Calculated properties

V2C [P-3m1] by DFT (r2SCAN) => mean force-constant self-term for V 267 N/m, mean force-constant self-term for C 308 N/m
AgAlCl5 [C2/c] by r2SCAN+rVV10 => mean force-constant self-term for Ag 113 N/m, mean force-constant self-term for Al 250 N/m, mean force-constant self-term for Cl 90 N/m
monoclinic In2ZnSe2S2 [C2, no. 5] by r2SCAN+rVV10 => mean force-constant self-term for Zn 100 N/m, mean force-constant self-term for In 155 N/m, mean force-constant self-term for Se 128 N/m, mean force-constant self-term for S 130 N/m
orthorhombic KAsO2 [Pbcm, no. 57] by DFT (r2SCAN) => mean force-constant self-term for K 44 N/m, mean force-constant self-term for As 411 N/m, mean force-constant self-term for O 211 N/m
CrB-type CaSi by DFT (r2SCAN) => mean force-constant self-term for Ca 74 N/m, mean force-constant self-term for Si 111 N/m
orthorhombic PtCa2O4 [Cmmm, no. 65] by DFT (r2SCAN) => mean force-constant self-term for Ca 147 N/m, mean force-constant self-term for Pt 596 N/m, mean force-constant self-term for O 194 N/m
C2H6MgO6 [P21/c] by r2SCAN+rVV10 => mean force-constant self-term for Mg 181 N/m, mean force-constant self-term for H 245 N/m, mean force-constant self-term for C 942 N/m, mean force-constant self-term for O 477 N/m
trigonal BiCaSbO6 [P-31c, no. 163] by DFT (r2SCAN) => mean force-constant self-term for Ca 99 N/m, mean force-constant self-term for Bi 498 N/m, mean force-constant self-term for Sb 564 N/m, mean force-constant self-term for O 207 N/m
orthorhombic CoNi3F8 [C222, no. 21] by r2SCAN+U => mean force-constant self-term for Ni 227 N/m, mean force-constant self-term for Co 227 N/m, mean force-constant self-term for F 123 N/m
monoclinic PtMnSbO6 [C2/c, no. 15] by r2SCAN+U => mean force-constant self-term for Mn 206 N/m, mean force-constant self-term for Pt 725 N/m, mean force-constant self-term for Sb 525 N/m, mean force-constant self-term for O 238 N/m
triclinic SnRb4O4 [P-1, no. 2] by DFT (r2SCAN) => mean force-constant self-term for Rb 42 N/m, mean force-constant self-term for Sn 457 N/m, mean force-constant self-term for O 137 N/m
TiRuRhAl [F-43m] by DFT (r2SCAN) => mean force-constant self-term for Ti 200 N/m, mean force-constant self-term for Ru 241 N/m, mean force-constant self-term for Rh 220 N/m, mean force-constant self-term for Al 159 N/m
monoclinic Au2SbF8 [C2/m, no. 12] by r2SCAN+rVV10 => mean force-constant self-term for Au 257 N/m, mean force-constant self-term for Sb 752 N/m, mean force-constant self-term for F 159 N/m
CuRu2O6 [P42/mnm] by DFT (r2SCAN) => mean force-constant self-term for Cu 190 N/m, mean force-constant self-term for Ru 475 N/m, mean force-constant self-term for O 210 N/m
monoclinic SnMgAsP [Cc, no. 9] by r2SCAN+rVV10 => mean force-constant self-term for Mg 99 N/m, mean force-constant self-term for Sn 178 N/m, mean force-constant self-term for As 144 N/m, mean force-constant self-term for P 153 N/m
rhombohedral Zn2SeS [R3m, no. 160] by DFT (r2SCAN) => mean force-constant self-term for Zn 105 N/m, mean force-constant self-term for Se 154 N/m, mean force-constant self-term for S 142 N/m
RbCuC2 [P4/mmm] by DFT (r2SCAN) => mean force-constant self-term for Rb 27 N/m, mean force-constant self-term for Cu 197 N/m, mean force-constant self-term for C 553 N/m
orthorhombic ThTl3F7 [Cmcm, no. 63] by DFT (r2SCAN) => mean force-constant self-term for Tl 41 N/m, mean force-constant self-term for Th 315 N/m, mean force-constant self-term for F 66 N/m
V2O3(OH)2 [C2/m] by r2SCAN+U+rVV10 => mean force-constant self-term for V 374 N/m, mean force-constant self-term for O 283 N/m, mean force-constant self-term for H 195 N/m
Cs2IrTe3O12 [C2/m] by DFT (r2SCAN) => mean force-constant self-term for Cs 37 N/m, mean force-constant self-term for Ir 598 N/m, mean force-constant self-term for Te 628 N/m, mean force-constant self-term for O 218 N/m
cubic CdO [F-43m, no. 216] by DFT (r2SCAN) => mean force-constant self-term for Cd 142 N/m, mean force-constant self-term for O 153 N/m
orthorhombic Mn2HPO3F2 [Pnma, no. 62] by r2SCAN+U => mean force-constant self-term for Mn 147 N/m, mean force-constant self-term for H 162 N/m, mean force-constant self-term for P 965 N/m, mean force-constant self-term for O 328 N/m, mean force-constant self-term for F 90 N/m
monoclinic In2MgF8 [C2/m, no. 12] by DFT (r2SCAN) => mean force-constant self-term for Mg 193 N/m, mean force-constant self-term for In 313 N/m, mean force-constant self-term for F 127 N/m
monoclinic Ta2FeS6 [Cm, no. 8] by r2SCAN+rVV10 => mean force-constant self-term for Fe 262 N/m, mean force-constant self-term for Ta 352 N/m, mean force-constant self-term for S 187 N/m